Calculated properties

r2SCAN meta-GGA predicts that Ba₂ZnGa₄Si₃ (space group P-4m2) has a field gradient Vzz (Ba) of 2.29 ×10²¹ V/m², a field gradient's asymmetry (Ba) of 0.86, a quadrupole coupling size (Ba) of 13.1 MHz, a highest NQR line (Ba) of 7.31 MHz, a field gradient Vzz (Zn) of -3.77 ×10²¹ V/m² and a field gradient's asymmetry (Zn) of 0.00. r2SCAN+rVV10 gives Ba₂CaAg₃Bi₄ (space group P-4m2) an electrons per atom (filled shells, Ba 5p) of 6.0, a band centre from the Fermi level (filled shells, Ba 5p) of -14.29 eV, an electrons per atom (filled shells, Ag 4d) of 9.9, a band centre from the Fermi level (filled shells, Ag 4d) of -4.93 eV, an electrons per atom (filled shells, Bi 6s) of 1.8 and a band centre from the Fermi level (filled shells, Bi 6s) of -10.97 eV. r2SCAN meta-GGA gives Sr₃Ni₂Sn₄ (space group C2/m) an electrons per atom (filled shells, Ni 3d) of 9.0, a band centre from the Fermi level (filled shells, Ni 3d) of -1.64 eV, an electrons per atom (filled shells, Sn 5s) of 1.6, a band centre from the Fermi level (filled shells, Sn 5s) of -7.35 eV, an electrons per atom (filled shells, Sn 5p) of 3.3 and a band centre from the Fermi level (filled shells, Sn 5p) of -2.23 eV. r2SCAN meta-GGA gives Zr₄In₂CN (space group P-3m1) a field gradient Vzz (In) of -25.7 ×10²¹ V/m², a field gradient's asymmetry (In) of 0.00, a quadrupole coupling size (In) of 479 MHz, a highest NQR line (In) of 79.9 MHz, a field gradient Vzz (C) of 0.18 ×10²¹ V/m² and a field gradient's asymmetry (C) of 0.00. r2SCAN meta-GGA gives HfCoRu₂C (space group P4/mmm) an absorption of a small sphere in water (400 to 700 nm) of 6.7 μm²/μm³ and an absorption of a small sphere in water (700 to 1350 nm) of 3.0 μm²/μm³. r2SCAN meta-GGA predicts that MgAu₄Al (space group C2/m) has a unscreened plasma energy of free electrons of 7.27 eV, a least unscreened plasma energy over polarisations of 6.87 eV, a plasmonic quality −ε1/ε2 at 633 nm of 1.4, a sunlight absorbed by an opaque piece of 25 %, a daylight through a 10 nm film of 35 % and a width of hyperbolic range of 0.00 eV. r2SCAN meta-GGA predicts that Bi2OF4 (space group C2/c) has an energy above hull of 0.0 meV/atom, a cohesive energy of 3.90 eV/atom, a density of 8.61 g/cm³ and a formation energy with spin-orbit coupling of -2.182 eV/atom. r2SCAN meta-GGA gives CrCoIr₂ (space group Pmmn) a calculated band gap with spin-orbit coupling of 0.00 eV. r2SCAN+rVV10 predicts that BaLaInSe₄ (space group P2₁/m) has a volume of 30 Å³/atom. r2SCAN meta-GGA predicts that CaMnFeC₂ (space group I-4m2) has a mean Bader charge (Ca) of 1.42 e, a mean Bader charge (Mn) of 0.87 e, a mean Bader charge (Fe) of 0.54 e and a mean Bader charge (C) of -1.41 e. r2SCAN+U gives RbYMnWO₆ (space group P2₁) a distance to the next valence band of its spin of 0.00 eV. HSE06 hybrid DFT predicts that Cs₂LiVI₆ (space group C2/m) has a calculated band gap of 1.9 eV. r2SCAN meta-GGA gives Ca2Cu4ZnGe3 (space group P-4m2) a quadrupole coupling size (Zn) of 1.31 MHz and a highest NQR line (Zn) of 0.392 MHz. r2SCAN meta-GGA predicts that Sr2NiPd4Ga3 (space group P-4m2) has a field gradient Vzz (Sr) of 1.02 ×10²¹ V/m², a field gradient's asymmetry (Sr) of 0.10, a quadrupole coupling size (Sr) of 7.54 MHz, a highest NQR line (Sr) of 1.26 MHz, a field gradient Vzz (Ni) of -0.76 ×10²¹ V/m² and a field gradient's asymmetry (Ni) of 0.00. r2SCAN meta-GGA gives ScMg₃ (space group Pm-3m) an interband ε2 (0.5 eV) of 64, an interband ε2 (0.75 eV) of 58, an interband ε2 (1 eV) of 44, an interband ε2 (1.25 eV) of 26, an interband ε2 (1.5 eV) of 15 and an interband ε2 (2 eV) of 11. r2SCAN meta-GGA gives TiNiZn (space group Cmcm) a shear modulus of 54.9 GPa, a Young's modulus of 147 GPa, a Poisson ratio of 0.34, a density of 7.12 g/cm³, a hydrostatic bulk modulus of 154 GPa and a universal anisotropy index of 2.3. r2SCAN meta-GGA predicts that BaAg₃Ga₂ (space group P6/mmm) has an energy of formation of -0.2 eV/atom. r2SCAN meta-GGA gives Sc₆Mg₂Co (space group Amm2) an electrons per atom (filled shells, Sc 3d) of 1.9, a band centre from the Fermi level (filled shells, Sc 3d) of -1.05 eV, an electrons per atom (filled shells, Co 3d) of 7.9 and a band centre from the Fermi level (filled shells, Co 3d) of -1.94 eV. r2SCAN meta-GGA predicts that Y₄FeSn (space group P-1) has a sizes of spin moments (with spin-orbit coupling, Fe) of 2.47 μB and a net spin moment (with spin-orbit coupling) of 0.93 μB per formula unit. r2SCAN meta-GGA predicts that Ca₃CuAl₃Sn₂ (space group P-62m) has a states at Fermi level with spin-orbit coupling of 0.25 per eV per atom. r2SCAN+rVV10 predicts that RbLiMnTe₂ (space group I-4m2) has a net moment of 0.0 μB/atom. r2SCAN+rVV10 gives PbHS (space group P2₁/c) an electrons per atom (filled shells, Pb 6s) of 1.9, a band centre from the valence band top (filled shells, Pb 6s) of -6.84 eV, an electrons per atom (filled shells, Pb 6p) of 1.6, an electrons per atom (filled shells, H 1s) of 1.0, a band centre from the valence band top (filled shells, H 1s) of -6.13 eV and an electrons per atom (filled shells, S 3p) of 4.7. r2SCAN meta-GGA predicts that La₂CuAl₆Si₄ (space group R-3m) has a volume of 20 Å³/atom. r2SCAN meta-GGA gives wurtz-stannite Li₂CdGeO₄ an electrons per atom (filled shells, Cd 4d) of 9.9, a band centre from the valence band top (filled shells, Cd 4d) of -5.99 eV, an electrons per atom (filled shells, Ge 4s) of 0.5, a band centre from the valence band top (filled shells, Ge 4s) of -6.09 eV, an electrons per atom (filled shells, Ge 4p) of 1.0 and a band centre from the valence band top (filled shells, Ge 4p) of -3.17 eV.